DFT results

Within a learned potential, on a structure that the potential relaxed and DFT didn't, Be2P (space group Fm-3m, #225) is found to have a volume by a learned potential, on a structure that it relaxed and DFT didn't of 11.49 Å³ per atom, a formation energy by a learned potential, on a structure that it relaxed and DFT didn't of 0.176 eV per atom and an energy above rivals by a learned potential, on a structure that it relaxed and DFT didn't of 471 meV per atom.